Calculated properties

AlN(10-10), with one OH on each top Al and one H on each top N, Br atom (no bond to the surface; accepting 2 H bonds from N, accepting 2 H bonds from O) of reacted HBr (split into Br (with no bond to the surface) and H (on O)), coverage 1.08 per nm² / r2SCAN+rVV10 (remark: the surface is metastable, as it has a lower form; other products may be lower) / shortest hydrogen-bond length from H to its acceptor (accepted from N) 2.44 Å / shortest hydrogen-bond length from H to its acceptor (accepted from O) 1.99 Å / height above the adsorbate-free surface's top heavy atom 1.4 Å